Calculated properties

r²SCAN+rVV10 run on cubic Ag(111)/rhombohedral NaLuS2(0001) stack finished: shortest distance across = 2.90 Å, interface dipole = 1.60 eV
r²SCAN+rVV10 run on hexagonal ScB2(0001)/cubic InP(111)A stack, coincidence cell 2 finished: shortest distance across = 2.48 Å, interface dipole = -0.103 eV
r²SCAN+rVV10 run on Fm-3m Ag(111) on Fddd Sc2S3(001) finished: shortest distance across = 2.55 Å, interface dipole = 0.257 eV
r²SCAN+rVV10 run on cubic GaP(110)/rhombohedral B6As(10-11) stack finished: shortest distance across = 1.94 Å, interface dipole = -0.881 eV
r²SCAN+rVV10 run on cubic RuS2(100)/cubic ZnGa2O4(100) stack finished: shortest distance across = 2.06 Å, interface dipole = -1.06 eV
r²SCAN+rVV10 run on Fm-3m Ag(111) on Pnma Sr2Sn(001), fit 4 finished: shortest distance across = 2.86 Å, interface dipole = 1.99 eV
r²SCAN+rVV10 run on tetragonal CuAl2(110)/trigonal BaMg2Sb2(0001) stack finished: shortest distance across = 2.77 Å, interface dipole = 0.827 eV
r²SCAN+rVV10 run on cubic Pt(111)/orthorhombic Sr2PdO3(001) stack, coincidence cell 2 finished: shortest distance across = 2.25 Å, interface dipole = 2.88 eV
r²SCAN+rVV10 run on cubic Ag(111)/orthorhombic Ca3VN3(001) stack, coincidence cell 2 finished: shortest distance across = 2.79 Å, interface dipole = 1.68 eV
r²SCAN+rVV10 run on Fm-3m Al(111) on P42/nmc ZrO2(101), fit 2 finished: shortest distance across = 1.85 Å, interface dipole = 0.193 eV
r²SCAN+rVV10 run on tetragonal Mo2B(001)/cubic GaP(100) stack finished: shortest distance across = 2.42 Å, interface dipole = -1.04 eV
r²SCAN+rVV10 run on cubic Au(100)/cubic CoCr2O4(100) stack finished: shortest distance across = 2.21 Å, interface dipole = -0.153 eV
r²SCAN+rVV10 run on hexagonal NbAu2(11-20)/cubic MgS(100) stack finished: shortest distance across = 2.56 Å, interface dipole = 1.78 eV
r²SCAN+rVV10 run on trigonal ZrTe2(0001)/hexagonal K3As(10-10) stack finished: shortest distance across = 3.31 Å, interface dipole = 2.85 eV
r²SCAN+rVV10 run on cubic V3Ge(100)/cubic Bi4Si3O12(100) stack finished: shortest distance across = 1.75 Å, interface dipole = -1.68 eV
r²SCAN+rVV10 run on Fm-3m Ag(110) on Pm-3m Ca3PN(110) finished: shortest distance across = 2.12 Å, interface dipole = 2.26 eV